DFT results

compound	symmetry	functional	density [g/cm3]	energy above the convex hull of competing phases [meV per atom]	E_coh per atom [eV atom⁻¹]	density of states at the Fermi level [per eV per atom]
intermetallic Ti2Cu	I4/mmm	r2SCAN+rVV10	5.85	-20	4.77	0.44